{"formula": "L12 Pt3Cr", "case": "Al_Cr center, 1 out of 8", "xc": "PBEsol", "density of states within about 0.4 eV of the Fermi level [states/eV per atom]": 1.050, "spin polarisation near the Fermi level [%]": 57.68, "net spin moment of the cell [μB]": 18.41, "largest spin moment on one atom [μB]": 2.711}